DFT results

PBEsol + harmonic transition-state theory on rescaled r²SCAN geometries and vibrations gives F migration by the interstitial mechanism in VC (Fm-3m) (at rest F takes a site of C and pushes that atom out, under 1 bar of F2, as if the solution stayed dilute and no compound formed) (remark: not checked against measurements; run without spin, though r2SCAN would give the crystal moments; the small cell strains the saddle, raising its energy; a lower path may have been missed) a log10 of the permeability in atoms/(m s) (100 °C) of -35.8, a log10 of the permeability in atoms/(m s) (400 °C) of -11.2 and a log10 of the permeability in atoms/(m s) (800 °C) of 0.2.
r²SCAN + harmonic transition-state theory gives Ar migration by the interstitial mechanism in CoSi2 (Fm-3m) (at rest Ar takes a site of Co and pushes that atom out, under 1 bar of Ar, as if the solution stayed dilute and no compound formed) (remark: not checked against measurements; the small cell strains the saddle, raising its energy; one saddle of the network is mostly a move of host atoms, with an assumed prefactor; an unconverged hop may be higher; a lower path may have been missed) a log10 of the permeability in atoms/(m s) (100 °C) of -128.1, a log10 of the permeability in atoms/(m s) (400 °C) of -63.8 and a log10 of the permeability in atoms/(m s) (800 °C) of -33.9.
r²SCAN + harmonic transition-state theory gives Cᵢ migration in W (Pm3̄n, No. 223) (exposed to CH₄ and H₂ at 1 bar each, extrapolated from infinite dilution, ignoring compound formation) (remark: this method missed its lab check on diffusivities) a log10 of the permeability in atoms/(m s) (100 °C) of -21.7, a log10 of the permeability in atoms/(m s) (400 °C) of 0.4 and a log10 of the permeability in atoms/(m s) (800 °C) of 10.9.
r²SCAN + harmonic transition-state theory gives Fᵢ migration in Au (Fm3̄m, No. 225) (exposed to HF and H₂ at 1 bar each, extrapolated from infinite dilution, ignoring compound formation) (remark: not checked against measurements) a log10 of the permeability in atoms/(m s) (100 °C) of -21.5, a log10 of the permeability in atoms/(m s) (400 °C) of -3.8 and a log10 of the permeability in atoms/(m s) (800 °C) of 4.4.
r²SCAN+rVV10 + harmonic transition-state theory on rescaled r²SCAN geometries and vibrations gives Cᵢ migration in Zr (P6₃/mmc, No. 194) (fast-diffusion direction, which lies in the (001) plane, CH₄/H₂ atmosphere at 1 bar per gas, dilute-limit model excluding compound formation) (remark: the same calculation in r2SCAN missed its lab check on diffusivities; beyond the dilute limit, so only a formal value) a log10 of the permeability in atoms/(m s) (100 °C) of 13.1, a log10 of the permeability in atoms/(m s) (400 °C) of 19.8 and a log10 of the permeability in atoms/(m s) (800 °C) of 23.1.
r²SCAN+rVV10 + harmonic transition-state theory on rescaled r²SCAN geometries and vibrations predicts that Iᵢ migration in IrO₂ (P4₂/mnm, No. 136) (along [001], the fastest diffusion direction, p(HI) = p(H₂) = 1 bar, assuming a dilute solution and no compound formation) (remark: not checked against measurements; the small cell strains the interstitial, raising its energy; in at least one functional the barrier is too small to resolve; reaching this path from the most stable site may cost more) has a log10 of the permeability in atoms/(m s) (100 °C) of -100.3, a log10 of the permeability in atoms/(m s) (400 °C) of -48.4 and a log10 of the permeability in atoms/(m s) (800 °C) of -24.2.
RPBE + harmonic transition-state theory on rescaled r²SCAN geometries and vibrations predicts that Brᵢ migration in Cu (Fm3̄m, No. 225) (Br displaces a lattice Cu atom and takes its site en route, HBr and H₂ partial pressures of 1 bar each, dilute-solution approximation, compound formation neglected) (remark: not checked against measurements; the small cell strains the interstitial, raising its energy; the small cell strains the saddle, raising its energy; one saddle of the network is mostly a move of host atoms, with an assumed prefactor; one hop wasn't confirmed by a DFT saddle, so a barrier may be higher) has a log10 of the permeability in atoms/(m s) (100 °C) of -61.1, a log10 of the permeability in atoms/(m s) (400 °C) of -26.0 and a log10 of the permeability in atoms/(m s) (800 °C) of -9.7.
r²SCAN + harmonic transition-state theory gives Bᵢ migration in Ta₂C (P3̄m1, No. 164) (fast-diffusion direction, which lies in the (001) plane, B₂H₆/H₂ atmosphere at 1 bar per gas, dilute-limit model excluding compound formation) (remark: not checked against measurements; one saddle of the network is mostly a move of host atoms, with an assumed prefactor; a lower path may have been missed; beyond the dilute limit, so only a formal value) a log10 of the permeability in atoms/(m s) (100 °C) of -25.3, a log10 of the permeability in atoms/(m s) (400 °C) of -1.6 and a log10 of the permeability in atoms/(m s) (800 °C) of 9.5.
PBEsol + harmonic transition-state theory on rescaled r²SCAN geometries and vibrations gives P migration by the interstitial mechanism in RhSi (Pnma) (at rest P takes a site of Si and pushes that atom out, in the fastest direction, along [010], under 1 bar each of PH3 and H2, as if the solution stayed dilute and no compound formed) (remark: not checked against measurements; the lowest interstitial has a host atom off its site, which may take a high barrier to reach; in the undisturbed crystal it would dissolve less, bind to vacancies more strongly and perhaps move faster; one saddle of the network is mostly a move of host atoms, with an assumed prefactor; one hop wasn't confirmed by a DFT saddle, so a barrier may be higher; reaching this path from the most stable site may cost more) a log10 of the permeability in atoms/(m s) (100 °C) of -23.1, a log10 of the permeability in atoms/(m s) (400 °C) of -2.8 and a log10 of the permeability in atoms/(m s) (800 °C) of 6.7.
r²SCAN+rVV10 + harmonic transition-state theory on rescaled r²SCAN geometries and vibrations gives Sᵢ migration in ZrSi₂ (Cmcm, No. 63) (parallel to [100], the direction of highest diffusivity, in 1 bar H₂S + 1 bar H₂, treated as a dilute solid solution with no compound phases, at equilibrium S replaces one Si and pushes it off its site) (remark: not checked against measurements; one saddle of the network is mostly a move of host atoms, with an assumed prefactor) a log10 of the permeability in atoms/(m s) (100 °C) of -38.5, a log10 of the permeability in atoms/(m s) (400 °C) of -12.6 and a log10 of the permeability in atoms/(m s) (800 °C) of -0.4.
RPBE + harmonic transition-state theory on rescaled r²SCAN geometries and vibrations gives Cl migration by the interstitial mechanism in TaSi2 (P6222) (in the fastest direction, within the (001) plane, under 1 bar of Cl2, as if the solution stayed dilute and no compound formed) (remark: not checked against measurements; one saddle of the network is mostly a move of host atoms, with an assumed prefactor) a log10 of the permeability in atoms/(m s) (100 °C) of -84.2, a log10 of the permeability in atoms/(m s) (400 °C) of -38.8 and a log10 of the permeability in atoms/(m s) (800 °C) of -17.7.
RPBE + harmonic transition-state theory gives Clᵢ migration in Fe (Im3̄m, No. 229) (FM, p(HCl) = p(H₂) = 1 bar, dilute limit assumed, compound formation neglected) (remark: not checked against measurements; the small cell strains the interstitial, raising its energy; the small cell strains the saddle, raising its energy) a log10 of the permeability in atoms/(m s) (100 °C) of -62.5, a log10 of the permeability in atoms/(m s) (400 °C) of -27.0 and a log10 of the permeability in atoms/(m s) (800 °C) of -10.4.